Ag_Ni substitutional defect at the (110) twin boundary of MnP-type NiSi, 1.47 solute atoms per nm² by RPBE (remark: not checked against measurements) => segregation energy relative to the equivalent site in bulk NiSi (negative if bound), most stable site -0.37 eV